Computed values

crystal; space group; system; functional; result
GaLuO3; P63/mmc, no. 194; -; GGA-PBE; V/N 12.1 Å³/atom
zirconium diselenide (ZrSe2); -; atomically thin sheet, uniaxial strain ε_yy = +1.5%, y in-plane and ⊥ shortest lattice vector; HSE06@PBE; calculated E_g^dir 2.031 eV
SSb2Te2; R3m, no. 160; -; r2SCAN+rVV10; "orientationally averaged effective hole mass (harmonic average) 0.603 m₀; isotropic shear modulus μ (Hill approximation) 12.85 GPa; Young's modulus (Voigt–Reuss–Hill average) 34.40 GPa; elastic stiffness constant C11 67.40 GPa; elastic stiffness constant C12 42.87 GPa"
InGaTiAs3; P3m1; -; GGA-PBE; "volumetric mass density 4.852 g/cm³; ⟨d_NN⟩ 2.541 Å; unit-cell parameter a 4.154 Å; unit-cell parameter c 10.47 Å; mean distance d_avg of the 4 nearest atoms from the Ti site 2.536 Å"
BaHfSi3O9; P-6c2; -; GGA-PBEsol; calculated energy gap 4.78 eV
Cl2CuNa; Amm2, no. 38; -; PBE+D4; orientationally averaged effective hole mass (harmonic average) 1.811 m₀
MgScPtSi; P63mc; -3% uniaxial strain along [1-100]; revPBE; DOS near E_F (about ±0.2 eV) 0.333 states/eV per atom
Al2CoIr; P4/mmm, no. 123; -; LDA; formation enthalpy -0.86 eV atom⁻¹